At the r2SCAN level, tetragonal AgAu₂In intermetallic (P4/mmm, No. 123) (remark: doubtful: the cell and its end members may not have kept one structure) shows an enthalpy of mixing ΔH_mix from the Pm3̄m end members Ag₃In and Au₃In of -55.57 meV/atom.